[GGA-PBEsol] C1 Co1 Mg1 Y2 (space group P4/mmm): incompressibility = 97 GPa
[PET-OMat-S (machine-learned potential)] Co5 Fe2 Ni1 Pd4 (space group Cm): incompressibility = 143 GPa